{"compound": "α-cristobalite SiO2(101) with 4.9 single silanols per nm²", "system": "surface O atom (bonded to H and Si, and to Hf of the adsorbate; level with the adsorbate-free surface's top heavy atom) beside the adsorbed product of the step O-Hf(NEtMe)3* + tBuOH → O-Hf(NEtMe)2(OtBu)* + HNEtMe (earlier: Hf(NEtMe)4 binds at O-H and loses NEtMe as HNEtMe), coverage 0.61 per nm²", "method": "r2SCAN+rVV10", "remark": "the product may have lower forms", "bond length O-H [Å]": 0.97, "bond length O-Si [Å]": 1.65, "bond length O-Hf (to the adsorbate) [Å]": 2.53}
{"compound": "OH-terminated amorphous Al₂O₃ (7.2 OH nm⁻²)", "system": "surface O atom (bonded to H and 2 Al; donating an H bond to O; 2.5 Å below the adsorbate-free surface's top heavy atom) beside intact adsorbed GeCl4, 0.90 nm⁻² coverage", "method": "r2SCAN+rVV10", "remark": "one small patch, and a learned potential made the glass; the surface is metastable, as it has a lower form; a bond of the surface opens", "bond length O-H [Å]": 1.03, "shortest bond length O-Al [Å]": 1.78, "longest bond length O-Al [Å]": 1.79, "hydrogen-bond length from H to its acceptor (donated to O) [Å]": 1.54}